DFT results

At the PBE0 level, rhombohedral strontium lead fluoride (SrPb3F8) (R-3m) shows a net moment of 0.00 μB per atom.
At the r2SCAN+rVV10 level, AgPbSeF (Cmme) shows a volume of 20.7 Å³ per atom.